First-principles data

Within PET-OMat-S (machine-learned potential), AuK2Cs3P2 in R-3m is found to have a bulk modulus of 17 GPa. Pd6SbTe2 in I4mm was studied in MS-PBEl, where its density of states within about 0.2 eV of the Fermi level equals 0.512 states/eV per atom.